Computed values

Calculations on RuNiCu in P3m1 with PBEsol yield a lowest optical phonon at the zone centre (negative if imaginary) of 115.0 cm⁻¹. With LDA, we obtain for In4As3Sb in R3m a lowest optical phonon at the zone centre (negative if imaginary) of 30.61 cm⁻¹.